Computed values

compound & space group & functional & result \\
\hline
WMo$_{2}$ & I4/mmm & r2SCAN & permittivity at 633 nm (ε1) 3.1; permittivity at 633 nm (ε2) 29 \\
Cs$_{6}$H$_{2}$BrF$_{3}$ & C2/m & r²SCAN+rVV10 & distance to the next valence band 0.00 eV \\
RbCdNiCl$_{6}$ & C2 & r²SCAN+U+rVV10 & distance to the next valence band of its spin 0.00 eV \\
YbRe3O12 & P63/m & r2SCAN & electron density of states mass 12 m_e; effective density of conduction states at 300 K 1e+21 per cm³; distance to the next conduction band of its spin 0.00 eV; distance to the conduction bottom of the other spin 3.30 eV; hole mass 14 m_e; hole density of states mass 12 m_e \\